crystal & system & theory & remark & result \\
\hline
cubic SiGe(110) on orthorhombic Sb2Se3(101) & - & r2SCAN+rVV10 with HSE06 band edges & - & valence band offset of SiGe with respect to Sb2Se3 0.67 eV; conduction band offset of SiGe with respect to Sb2Se3 0.34 eV \\
largely disordered Ni3La/amorphous ZrO2 gate stack, interfacial oxygen 7 nm⁻² & - & r²SCAN & a learned potential made the glass; this method failed its lab check & Φm,eff 3.875 eV \\
hexagonal AlN(10-10) on cubic GeTe(100) & - & r2SCAN+rVV10 with HSE06 band edges & - & valence band offset of AlN with respect to GeTe -3.14 eV; conduction band offset of AlN with respect to GeTe 2.23 eV \\
Ta2Ni/diamond(111) interface & - & r²SCAN & - & interface energy per unit area 2.28 J m⁻² \\
monoclinic B4C(010) covered by hexagonal K3As(0001) & - & r2SCAN+rVV10 & - & ideal work of separation (W_sep) 0.91 J m⁻²; shortest distance across the interface 2.10 Å; dipole potential step across the interface -3.32 eV \\
Bi3Sc/amorphous Al2O3 gate stack & - & r²SCAN & a learned potential made the glass; this method failed a lab check: effective work function on HfO₂ & Φm,eff 4.062 eV \\
interstitial Na at the Si/Si0.75Ge0.25(001) interface & incorporated dose: 0.83x10^14 at/cm2 & r²SCAN & the alloy is an ordered stand-in & energy of segregation to the interface from within Si0.75Ge0.25 0.00 eV; energy change on moving the impurity from bulk silicon to the interface -0.13 eV \\
F-43m CuBr(110) on Fd-3m Si(110) & - & r2SCAN+rVV10 & - & ideal work of adhesion 1.35 J m⁻²; minimum film–substrate interatomic distance 2.20 Å; potential energy step across the interfacial dipole layer -0.49 eV \\
junction between β-Al1.25In0.5Ga0.25O3 and β-(AlxGa1−x)2O3 (x = 0.125), pseudomorphic on β-Ga2O3(−201) & - & a dielectric-dependent hybrid+SOC & - & conduction band offset of β-Al0.25Ga1.75O3 with respect to β-Al1.25In0.5Ga0.25O3 -0.459 eV; calculated bandgap of β-Al1.25In0.5Ga0.25O3 5.586 eV; calculated bandgap of β-Al0.25Ga1.75O3 5.247 eV \\
1L SnSe/TaS2 & - & r2SCAN+rVV10 with HSE06 band edges & this method failed a lab check: a barrier's change between two contacts, against spectra & n-SBH 1.552 eV; p-SBH -0.007 eV \\
ScB12/InP(110) interface & - & r²SCAN & - & interface energy per unit area 1.63 J m⁻² \\
ZrSi/Si(110) interface, with S segregation & - & r2SCAN with HSE06 band edges & this method failed its lab check & n-SBH 0.33 eV; p-SBH 0.79 eV \\
C49-structured TiSi2(001) covered by Be(0001) & - & r2SCAN+rVV10 & this method failed its lab check & separation work 2.52 J m⁻²; work of adhesion Wad (at most 2γ_metal) 2.52 J m⁻²; Young's contact angle 75 deg \\
I4/mmm Pt2Si(100) on Imma Zn2SnO4(001) [spinel (100)] & - & r2SCAN+rVV10 & - & shortest distance across the interface 1.66 Å; dipole potential step across the interface 0.98 eV \\
orthorhombic Cr3C2(001)/cubic RuS2(100) & - & r2SCAN+rVV10 with HSE06 band edges & this method failed a lab check: a barrier's change between two metals on one substrate & n-SBH 0.00 eV; p-SBH 1.74 eV \\
rutile-structured TiO2(100) covered by Ni(001) & - & r2SCAN+rVV10 & - & vertical distance across the interface 1.46 Å \\
Hf/SiGe(110) interface & - & r²SCAN & - & interface energy per unit area -0.63 J m⁻² \\
tetragonal HfSiS(001)/hexagonal CdSe(10-10) & - & r2SCAN+rVV10 with HSE06 band edges & this method failed a lab check: a barrier's change between two metals on one substrate & n-SBH 0.08 eV; p-SBH 1.38 eV \\
MoSi-terminated Mo5Si3(110) covered by Nb(110) & - & r2SCAN+rVV10 & this method failed its lab check & separation work 4.55 J m⁻²; work of adhesion Wad (at most 2γ_metal) 4.55 J m⁻²; Young's contact angle 33 deg \\
Fm-3m LaBi(100) on P63/mmc WS2(0001) & - & r2SCAN+rVV10 & this method failed a lab check: work of separation & ideal work of separation (W_sep) 0.45 J m⁻² \\
cubic BAs(110) covered by cubic Pd3Sn(110) & - & r2SCAN+rVV10 & - & shortest distance across the interface 2.11 Å; dipole potential step across the interface -0.74 eV \\
RuAl(110) on Mo2C(110) (ζ-Fe2N structure) & - & r2SCAN+rVV10 & - & separation work 4.32 J m⁻²; work of adhesion Wad (at most 2γ_metal) 4.32 J m⁻²; Young's contact angle 53 deg; vertical distance across the interface 1.88 Å \\
rhombohedral CrBr3(0001) covered by tetragonal CoPt(101) & - & r2SCAN+rVV10 & - & shortest distance across the interface 2.71 Å; dipole potential step across the interface -0.09 eV \\
junction between KTaO3 and KNbO3, pseudomorphic on CaSnO3(001) & - & a dielectric-dependent hybrid+SOC & this method failed a lab check: barrier for electrons & conduction band offset of KNbO3 with respect to KTaO3 -0.670 eV \\
amorphous DyO0.91N0.39/4H-SiC gate stack & - & r²SCAN & a learned potential made the glass & insulator density 8.134 g/cc; gate dielectric optical permittivity ε_opt 4.630 \\
VC(110) covered by Li(110) & - & r2SCAN+rVV10 & - & vertical distance across the interface 1.66 Å \\
Si_In at the Au(001)/InP(001) interface & incorporated dose: 1.43x10^14 at/cm2 & r²SCAN & a nearly equal site gives another shift; the Fermi level reaches a band edge; an idealized interface; this method failed its lab check on Si and Ge & electron injection barrier at the contact -0.18 eV; hole Schottky barrier height 1.21 eV \\
tetragonal Zr5Te4(110) covered by hexagonal WN(0001) & - & r2SCAN+rVV10 & - & ideal work of separation (W_sep) 2.61 J m⁻²; shortest distance across the interface 2.08 Å; contact potential across the interface 3.47 eV \\
TiO2(101) [I4_1/amd] covered by cubic ZnS(110) & - & r2SCAN+rVV10 & - & ideal work of separation (W_sep) 1.00 J m⁻²; shortest distance across the interface 1.99 Å; dipole potential step across the interface 0.31 eV \\
junction between β-AlInxGa1−xO3 (x = 0.25) and β-(AlxGa1−x)2O3 (x = 0.75), pseudomorphic on β-AlIn0.25Ga0.75O3(010) & - & a dielectric-dependent hybrid+SOC & this method failed a lab check: barrier for holes & valence band offset of β-AlIn0.25Ga0.75O3 with respect to β-Al1.5Ga0.5O3 0.065 eV \\
tetragonal ZnGeAs2(110) on tetragonal Ga2AsP(112) [zincblende (110)], lattice match 2 & - & HSE & not checked against measurements & valence band offset of ZnGeAs2 with respect to Ga2AsP 0.28 eV; conduction band offset of ZnGeAs2 with respect to Ga2AsP -0.44 eV \\
zinc occupying Ge or Si lattice sites at the interface of germanium on (111)-oriented silicon & incorporated dose: 1.95x10^14 at/cm2 & HSE & - & total energy with the impurity replacing Si in the interior of Si minus that with it at the main interface site 0.91 eV; substitutional impurity energy in the first atomic plane of germanium, referenced to the principal interfacial site 0.10 eV; dopant energy on the Ge lattice site in the second Ge atomic layer from the interface, relative to the primary interface site 0.00 eV; total energy with the impurity replacing Ge in the interior of Ge minus that with it at the main interface site -0.10 eV \\